First-principles data

formula  symmetry  case  method  remark  surface formation energy [J/m^2]
CuTa2O6  Imm2  (100) surface, 8.5 Å film  SevenNet-l3i5+D3(BJ) (machine-learned potential)  -  1.11
CoFeGa(100) surface  I4mm  4.3 Å slab  BEEF-vdW  doubtful: it includes the strain energy of another functional's geometry  1.96
Mn2ZnZr3(110) surface  P4/mmm  9.0 Å slab  MS1  doubtful: it includes the strain energy of another functional's geometry  1.95
Ru5Ni  R32  (10-10) surface, 6.6 Å film  DFT-r2SCAN  -  3.31